niobium trialuminide in I4/mmm, No. 139, Al randomly substituted for Nb, tetragonal D022, Nb-site defect fraction 25%, equivalent to 6.2 in every 100 lattice sites by PBEsol → electronic density of states at the Fermi energy, N(EF) 0.29 states/(eV atom)
Co in P63/mmc, randomly placed interstitial C atoms, 12.0 per 100 lattice sites, begun with parallel moments by LDA on PBEsol geometries → electronic density of states at the Fermi energy, N(EF) 0.97 states/(eV atom)
VSi2 in P6222, randomly placed Si vacancies, 3.2 per 100 lattice sites, or 5% of the Si sites by LDA on PBEsol geometries → electronic density of states at the Fermi energy, N(EF) 0.50 states/(eV atom)
amorphous phase of MoSi2, quenched from the melt by r2SCAN on PBEsol geometries (remark: a learned potential made the glass) → D(EF) 0.35 states/(eV atom), energy above the I4/mmm crystal 0.444 eV/atom
Mo3Al8 in C2/m, No. 12, Mo randomly substituted for Al, 6.1 defects per 100 lattice sites, i.e. 8% of the Al sublattice by r2SCAN on PBEsol geometries → electronic density of states at the Fermi energy, N(EF) 0.29 states/(eV atom)
AlIr in Pm-3m, No. 221, randomly distributed Ir vacancies, 11.8 defects per 100 lattice sites, i.e. 24% of the Ir sublattice by PBEsol → electronic density of states at the Fermi energy, N(EF) 0.24 states/(eV atom)
titanium disilicide in Fddd, No. 70, freestanding 0.5 nm thick membrane with (111) surface orientation, made, a < b < c setting, 8 atomic planes, Si-terminated top and bottom, as-cut spacing of 0.28 Å to the next Si plane by r2SCAN (remark: partly reconstructed from the ideal cut) → electronic density of states at the Fermi energy, N(EF) 0.385 states/(eV atom)
tungsten disilicide in I4/mmm, No. 139, randomly distributed Si vacancies, 5.8 defects per 100 lattice sites, i.e. 9% of the Si sublattice by r2SCAN on PBEsol geometries → electronic density of states at the Fermi energy, N(EF) 0.37 states/(eV atom)
titanium trialuminide in I4/mmm, No. 139, randomly distributed Al vacancies, tetragonal D022, Al-site defect fraction 8%, equivalent to 6.2 in every 100 lattice sites by LDA on PBEsol geometries → electronic density of states at the Fermi energy, N(EF) 0.63 states/(eV atom)
ruthenium in P6_3/mmc, No. 194, freestanding nanowire (growth direction [2-1-10], diameter 0.62 nm), 6 atoms per period by r2SCAN (remark: magnetic here, unlike the bulk, perhaps spuriously; functionals differ widely on its moments) → electronic density of states at the Fermi energy, N(EF) 1.00 states/(eV atom)
Mo3Si in Pm-3n, free-standing 0.48 nm diameter [100] nanowire, 6 atoms per repeat, as Mo4Si2 by RPBE on rescaled r2SCAN geometries → smeared DOS at EF (Fermi level inside the gap) 0.0166 states/(eV atom)
tantalum in Im-3m, No. 229, random distribution of interstitial oxygen, 3.0 for every 100 atomic sites of the perfect crystal by LDA on PBEsol geometries → electronic density of states at the Fermi energy, N(EF) 1.1 states/(eV atom)
nickel disilicide in Fm-3m, No. 225, random distribution of interstitial carbon, 5.8 for every 100 atomic sites of the perfect crystal by PBEsol (remark: many defects may have changed form on relaxing; not fully relaxed) → electronic density of states at the Fermi energy, N(EF) 0.27 states/(eV atom)
cobalt aluminide in Pm-3m, No. 221, freestanding nanowire (growth direction [110], diameter 0.66 nm), 12 atoms per unit cell, composition Al6Co6 by PBEsol → electronic density of states at the Fermi energy, N(EF) 0.814 states/(eV atom)
titanium nitride in Fm-3m, No. 225, freestanding 1.1 nm thick membrane with (111) surface orientation, made, 9-layer slab, Ti-terminated on both sides by RPBE on rescaled r2SCAN geometries → electronic density of states at the Fermi energy, N(EF) 0.752 states/(eV atom)
rhodium in Fm-3m, No. 225, freestanding 1.14 nm thick membrane with (100) surface orientation, made, 6 layers of atoms, upper face decorated with ordered fluorine adatoms at an areal density of 6.9 nm⁻² by r2SCAN → electronic density of states D(EF) per atom of the conducting material 1.29 states/(eV atom)
NiAl in Pm-3m, free-standing 0.81 nm thick (110) film, 4 atomic layers by RPBE on rescaled r2SCAN geometries → electronic density of states at the Fermi energy, N(EF) 0.540 states/(eV atom)
nickel monosilicide in Pnma, No. 62, random distribution of interstitial hydrogen, 6.2 for every 100 atomic sites of the perfect crystal by PBEsol → electronic density of states at the Fermi energy, N(EF) 0.30 states/(eV atom)
Cu in Fm-3m, free-standing 1.15 nm diameter [110] nanowire, 23 atoms per repeat by PBEsol on rescaled r2SCAN geometries → electronic density of states at the Fermi energy, N(EF) 0.288 states/(eV atom)
HfSi in Pnma, randomly placed Si atoms on Hf sites, 6.2 per 100 lattice sites, or 12% of the Hf sites by PBEsol (remark: many defects may have changed form on relaxing; not fully relaxed) → electronic density of states at the Fermi energy, N(EF) 0.36 states/(eV atom)
iridium in Fm-3m, No. 225, freestanding 0.77 nm thick membrane with (100) surface orientation, made, 4 layers of atoms, upper face decorated with ordered fluorine adatoms at an areal density of 6.7 nm⁻² by PBEsol on rescaled r2SCAN geometries → electronic density of states D(EF) per atom of the conducting material 1.34 states/(eV atom)
ditantalum nitride in P-3m1, No. 164, Cl randomly substituted for N, 12.1 defects per 100 lattice sites, i.e. 36% of the N sublattice by LDA on PBEsol geometries (remark: the lattice partly rebuilt itself on relaxing; a cell changed shape, which a film might not allow; not fully relaxed) → electronic density of states at the Fermi energy, N(EF) 0.52 states/(eV atom)
tantalum nitride in P-6m2, No. 187, freestanding 0.72 nm thick membrane with (0001) surface orientation, made, thickness 5 atomic layers, two Ta-terminated surfaces, plus an ordered top-side N adlayer, areal density 6.7 at./nm² by RPBE on rescaled r2SCAN geometries → electronic density of states D(EF) per atom of the conducting material 0.519 states/(eV atom)
Al3Pt2 in P-3m1, No. 164, anti-site disordering, degree of long-range order η = 0.75, 1 for perfect order, 0 for a random alloy by r2SCAN on PBEsol geometries → electronic density of states at the Fermi energy, N(EF) 0.22 states/(eV atom), E − E_perfect per atom 0.212 eV per atom
amorphous phase of Pd2Si, quenched from the melt by PBEsol (remark: a learned potential made the glass) → D(EF) 0.31 states/(eV atom), energy above the P-62m crystal 0.151 eV/atom
Al3Os2 in I4/mmm, No. 139, Al randomly substituted for Os, 6.0 defects per 100 lattice sites, i.e. 15% of the Os sublattice by PBEsol → electronic density of states at the Fermi energy, N(EF) 0.30 states/(eV atom)
dinickel silicide in Pnma, No. 62, randomly distributed Ni vacancies, 6.2 defects per 100 lattice sites, i.e. 9% of the Ni sublattice by PBEsol → electronic density of states at the Fermi energy, N(EF) 0.44 states/(eV atom)
YAl2 in Fd-3m, No. 227, Al randomly substituted for Y, 5.9 defects per 100 lattice sites, i.e. 18% of the Y sublattice by PBEsol → electronic density of states at the Fermi energy, N(EF) 0.57 states/(eV atom)
ruthenium aluminide in Pm-3m, No. 221, random distribution of interstitial carbon, 6.1 for every 100 atomic sites of the perfect crystal by LDA on PBEsol geometries → electronic density of states at the Fermi energy, N(EF) 0.56 states/(eV atom)
amorphous phase of Ir80P20, quenched from the melt by PBEsol (remark: a learned potential made the glass) → D(EF) 0.82 states/(eV atom)
AlMo3 in Pm-3n, No. 223, randomly distributed Mo vacancies, 3.1 defects per 100 lattice sites, i.e. 4% of the Mo sublattice by PBEsol → electronic density of states at the Fermi energy, N(EF) 0.45 states/(eV atom)
cobalt disilicide in Fm-3m, No. 225, randomly distributed Si vacancies, 12.1 defects per 100 lattice sites, i.e. 18% of the Si sublattice by LDA on PBEsol geometries (remark: the lattice partly rebuilt itself on relaxing; a cell changed shape, which a film might not allow; not fully relaxed) → electronic density of states at the Fermi energy, N(EF) 0.38 states/(eV atom)